Calculated properties

## M-phase (P21/c) Hf0.5Zr0.5O2 (001) film with 6 layers of metal ions and vacuum on both sides, Hf and Zr in alternate planes, 2×1 cell, bare, doped with 1 Ge for Hf per 53 Å² cell, dopants in the middle layers
one-shot HSE06 on r²SCAN+rVV10 orbitals and geometries results
remark: not checked against measurements
solution energy (taking up rutile GeO2 and giving off monoclinic HfO2): 0.633 eV per Ge